{"formula": "Co2V", "sg": "P-3m1", "xc": "MACE-MPA-0 (machine-learned potential)", "ΔE_f [eV per atom]": 0.07}
{"formula": "BiNaS2", "sg": "R-3m", "case": "+0.75% biaxial strain parallel to (0001)", "xc": "DFT-PBE", "volume per atom [Å³ per atom]": 24.6}